{"compound": "YSc4AlN6", "space_group": "Cm", "system": "Se substitutional on N (SeN) (next to 1 Al, 3 Sc and 2 Y), 1 in every 12 substituted", "method": "PET-MAD-S 1.6+D3(BJ) (machine-learned potential)", "ΔE_sub [eV]": 3.13}
{"compound": "NaH2S2O4", "space_group": "C2", "system": "As substitutional on S (AsS) (2-fold site), 1 in every 8 substituted", "method": "DFT-HSE06", "ΔE_sub [eV]": 0.98}
{"compound": "YZr3N4", "space_group": "Pm-3m", "system": "Hf substituting for Zr, 1 in 12", "method": "PET-OMAD-S (machine-learned potential)", "ΔE_sub [eV]": 0.04}
{"compound": "θ-TaN", "space_group": "P-6m2", "system": "Ir substituting for Ta, 1 in 18", "method": "DFT-HSE06", "ΔE_sub [eV]": 5.01}
{"compound": "CaPtSb", "space_group": "Pnma", "system": "Bi substitutional on Sb (BiSb), 1 in every 8 substituted", "method": "DFT-r2SCAN", "ΔE_sub [eV]": 0.67}
{"compound": "Pt3Ni3Ge2Si4", "space_group": "Pmm2", "system": "As substitutional on Si (AsSi) (site 3 of 4), 1 in every 16 substituted", "method": "PET-OMat-S (machine-learned potential)", "ΔE_sub [eV]": 0.81}
{"compound": "Ag4Cu3Al", "space_group": "R3m", "system": "In substituting for Ag (site 1 of 4), 1 in 16", "method": "PET-MAD-S 1.6 (machine-learned potential)", "ΔE_sub [eV]": -0.05}
{"compound": "K2AuAgO4", "space_group": "Pm", "system": "Hg substituting for Ag, 1 in 4", "method": "DFT-r2SCAN", "remark": "doubtful: two programs disagree under PBEsol", "ΔE_sub [eV]": 0.28}
{"compound": "Ba4GeP", "space_group": "P4/mmm", "system": "C substitutional on P (CP), 1 in every 4 substituted", "method": "DFT (LDA)", "remark": "doubtful: it includes the strain energy of another functional's geometry", "ΔE_sub [eV]": 3.97}
{"compound": "ordered In0.5Ga0.5P0.875As0.125", "space_group": "Cm", "system": "Cd substitutional on In (CdIn) (site 1 of 4), 1 in every 12 substituted", "method": "DFT-PBEsol", "ΔE_sub [eV]": 0.87}
{"compound": "YSc7N8", "space_group": "Pmmm", "system": "Ti substitutional on Sc (TiSc) (site 3 of 4), 1 in every 14 substituted", "method": "DFT-PBEsol", "ΔE_sub [eV]": 0.25}
{"compound": "LaHf2Pd9", "space_group": "P4/mmm", "system": "vanadium substitutional on Hf, 1 in every 4 substituted", "method": "DFT-HSE06", "ΔE_sub [eV]": 2.19}
{"compound": "Hf2PdAu3", "space_group": "P4mm", "system": "Zr substitutional on Hf (ZrHf) (next to 9 Au and 1 Pd), 1 in every 8 substituted", "method": "r2SCAN+SOC", "remark": "doubtful: it includes the strain energy of another functional's geometry", "ΔE_sub [eV]": -0.03}
{"compound": "15R-SiC", "space_group": "R3m", "system": "S substitutional on C (SC) (site 2 of 5), 1 in every 35 substituted", "method": "DFT-r2SCAN", "ΔE_sub [eV]": 4.24}
{"compound": "WC-type WN", "system": "Ru substitutional on W (RuW), 1 in every 18 substituted", "method": "SCAN", "remark": "doubtful: it includes the strain energy of another functional's geometry", "ΔE_sub [eV]": -0.08}
{"compound": "HfGeO4", "space_group": "I41/a", "system": "Pb substituting for Ge, 1 in 4", "method": "optB86b-vdW", "remark": "doubtful: it includes the strain energy of another functional's geometry", "ΔE_sub [eV]": 3.22}